Calculated properties

r2SCAN with the gap of HSE06, with independent particles gives orthorhombic CsSmMnSe3 (Cmcm) an extinction coefficient k of the film at 248 nm of 0.89 and a film refractive index at 248 nm of 2.51.

r2SCAN predicts that the (001) face of monoclinic Ce5Hf2O12 (C2/m) has a surface energy per unit area of 1.1 J/m².

Boltzmann equation in r2SCAN gives BaZnO2 (P3121) a relative coherence contribution to the lattice thermal conductivity at room temperature (BTE, r2SCAN) of 9.33 %, a max-to-min anisotropy ratio of the phonon thermal conductivity at room temperature from r²SCAN BTE calculations of 1.15, a lattice thermal conductivity along the least conductive direction at room temperature (r2SCAN) of 2.74 W m-1 K-1, a mean phonon Γ/ω at room temperature (r2SCAN BTE) of 3.16 % and an orientation-averaged phonon thermal conductivity at room temperature from r²SCAN Boltzmann transport calculations of 2.88 W m-1 K-1.

PBEsol predicts that orthorhombic Ru2Ge3 (temperature: 300) has a largest eigenvalue of the κl tensor at room temperature (Peierls–Boltzmann equation, DFT-PBEsol) of 2.81 W m-1 K-1, an average lattice thermal conductivity of the isotopically pure crystal at room temperature (BTE, PBEsol) of 2.71 W m-1 K-1, a PBEsol-BTE ratio of four-phonon to total scattering for heat-transporting modes at room temperature of 6.9 %, a MFP above which phonons contribute half of κL at room temperature from the Boltzmann transport equation with PBEsol of 26.1 nm, an a-axis lattice thermal conductivity at room temperature (BTE, PBEsol) of 2.36 W m-1 K-1 and a BTE-calculated LTC parallel to the b axis at room temperature using the PBEsol functional of 2.75 W m-1 K-1.

r2SCAN predicts that warwickite-type MgGaO(BO3) has a formation energy per atom of -2.6 eV/atom.

r2SCAN+rVV10 gives Zn3BeTe4 (I-42m) (temperature: 300, grain: 20) a lattice thermal conductivity along the most conductive direction at room temperature (BTE, r2SCAN) of 16.15 W m-1 K-1, a direction-averaged phonon thermal conductivity of the isotopically pure crystal at room temperature from the Boltzmann transport equation with r2SCAN of 16.49 W m-1 K-1, a proportion of heat-carrying phonon scattering due to four-phonon interactions in an r2SCAN BTE calculation at room temperature of 14.3 %, a phonon MFP at 50% of cumulative κL at room temperature from the Boltzmann transport equation with r2SCAN of 355.2 nm, a lattice contribution to the thermal conductivity along a at room temperature (Boltzmann transport, r2SCAN functional) of 16.15 W m-1 K-1 and a lattice thermal conductivity along the b axis at room temperature (BTE, r2SCAN) of 16.15 W m-1 K-1.

r2SCAN predicts that rhombohedral Mg3MoO6 (R-3) has an electronic part of the relative permittivity (εel) of 4.29, a lowest zone-center optical phonon frequency of 108 1/cm and a highest Γ-point phonon frequency including LO–TO splitting of 829 1/cm.

r2SCAN, from the Fermi surface predicts that hexagonal Mg2Ni3Zn (P63/mmc) has a mean plasma energy ħω_p of 4.18 eV.